compound & system & functional & remark & result \\
\hline
Ru(0001), with a quarter layer of O in hcp hollows (2×2) & band of the antisymmetric Pt-C stretch of CH3 bonded to Pt (one mode per cell) at the reacting site after the step Pt(MeCp)Me3 → Pt(MeCp)Me2* + Me*, 1.0 nm² cell & r²SCAN+rVV10 & the product may have lower forms & d$_{avg}$ of the bonds involved in the stretching mode 2.081 angstrom; bond-projected interatomic force constant in Cartesian coordinates 8.6 eV/Å² \\
hydroxylated α-cristobalite SiO$_2$(101) (single silanols, 4.9 OH/nm²) & band of the Si-O stretch of OH bonded to Si (mixed with the motion of the slab's own bonds; the higher in wavenumber of 2 such; 2 modes per cell) at the reacting site after the step Ru(chd)(CO)3 → Ru(chd)(CO)2* + CO (chd = 1,3-cyclohexadiene), 1.6 nm² cell & rev-vdW-DF2 & the product may have lower forms & d$_{avg}$ of the bonds involved in the stretching mode 1.633 angstrom \\